formula	space group	theory	remark	net magnetic moment μ [μB/atom]
YGePo	P-3m1	r2SCAN meta-GGA	-	0.00
ZnAl$_2$SiN$_4$	I-42m	r2SCAN meta-GGA	-	0.00
La2Ag8Sn2O11	P1	r²SCAN+rVV10	-	0.00
HfSnMoTe$_6$	P1	r²SCAN+rVV10	-	0.00
InTiO	P1	r2SCAN meta-GGA	-	0.00
ordered Sn$_{0.375}$Ge$_{0.625}$	Pmn2$_1$	r2SCAN meta-GGA	-	0.00
Sr$_2$Al$_2$O$_5$	P2$_1$/c	r2SCAN meta-GGA	-	0.00
Mn$_3$RuGaSb$_5$	P3m1	r²SCAN+rVV10	the magnetic order is undecided	1.11
HfMoMn$_4$	F-43m	r2SCAN meta-GGA	-	0.00
CoRuO$_2$(BO$_3$)	P2$_1$	r²SCAN+U	-	0.00
MnZnAl$_2$	P4/mmm	r2SCAN meta-GGA	-	0.76
SnGeS$_3$	P2$_1$/c	rev-vdW-DF2	-	0.00
NaCa2YFe2Nb2O12	Cc	r²SCANh	-	0.00
Ca$_2$HfH$_8$	P-3m1	r2SCAN meta-GGA	-	0.00
Co$_{12}$Ni$_{10}$PtB$_6$	Fm-3m	r2SCAN meta-GGA	-	0.78
MnAuNbS4	P-3m1	r²SCAN+rVV10	the magnetic order is undecided	0.49
ZrSiTe$_4$	Cmc2$_1$	r²SCAN+rVV10	-	0.00
Sc3In2N5	R-3m	r2SCAN meta-GGA	-	0.00
K$_2$GeO$_2$S	Cmcm	r²SCAN+rVV10	-	0.00
ZrTaV$_2$Se$_6$	P-3c1	r²SCAN+rVV10	-	0.00
VOSe	P2$_1$/c	r²SCAN+rVV10	the magnetic order is undecided	0.33
CaNbSe$_3$	R-3	r²SCAN+rVV10	-	0.20
Sc$_2$Te$_2$Se	Cmc2$_1$	r²SCAN+rVV10	-	0.00
Ba$_2$OsC$_2$	Cmc2$_1$	r2SCAN meta-GGA	-	0.00
Nb$_4$Cr$_2$FeBe$_6$	R-3m	r2SCAN meta-GGA	-	0.00
Rb$_7$Mn$_2$I$_{11}$	Pc	r²SCAN+U+rVV10	the magnetic order is undecided	0.00
CsCe(BN$_2$)(CN$_2$)	P-1	r2SCAN meta-GGA	-	0.00
NbP$_2$Se$_6$	P1	r²SCAN+rVV10	-	0.11
ZnAl$_2$B$_2$ON$_4$	C2/m	r2SCAN meta-GGA	-	0.00
monoclinic Co2IrBi	P2_1/m	r²SCAN+rVV10	the magnetic order is undecided	1.08
In$_2$GePo	I-42d	r²SCAN+rVV10	-	0.00
Hf$_2$W$_2$MoTc$_2$Zn	P4/mmm	r2SCAN meta-GGA	-	0.00